compound, space group, system, theory, remark, result
Ni2CuGa, P4/mmm, -, HSEsol, without LO-TO splitting, top optical phonon 283 cm-1
Pb4SSe2Te, P2/m, -1.6% biaxial strain in the (001) plane, PET-OMat-S (machine-learned potential), -, volume 30.2 Å³/atom
PtTiZn, "P-3m1, trigonal", -, PBEsol, -, energy of formation -0.71 eV/atom
Ga6As5Sb, P3m1, -, TASK, -, calculated smallest direct gap 0.453 eV
AgGaMgTe3, "Cm, monoclinic", -, rSCAN, doubtful: it includes the strain energy of another functional's geometry, energy of formation -0.55 eV/atom
Ag2Cl6NaSc, "R-3, rhombohedral", -1% uniaxial strain along [1-100], HSE06, -, volume 24.5 Å³/atom
C2GaPTa4, "P-6m2, hexagonal", -, MACE-MPA-0 (machine-learned potential), -, elastic constant C44 156.1 GPa; Poisson's ratio (Hill average) 0.266; longitudinal speed of sound in a polycrystal 5.556 km/s; transverse speed of sound in a polycrystal 3.137 km/s; elastic Debye temperature 433.1 K
TiCuAl5, P4/mmm, -, EAM (force field), doubtful: it relaxed to a cell whose proportions differ from the given one's by over 8%; without LO-TO splitting, top optical phonon 292 cm-1
RhRuSnZn, "F-43m, cubic", -, PBEsol+DMFT, -, largest lasting moment of a d shell in the paramagnet 0.060 μB; largest instantaneous moment of a d shell 1.399 μB; mass enhancement of the quasiparticles 1.158
AcN4VZn2, "I-42m, tetragonal", +2% uniaxial strain along [001], PBEsol, without LO-TO splitting, top optical phonon 780 cm-1
BaMn2Bi2, I4/mmm, at 1.5 GPa, HISS, -, net moment 0.00 μB/atom
Ti3Pt4, I4/mmm, +1.6% uniaxial strain along [100], PBEsol, -, volume 15.6 Å³/atom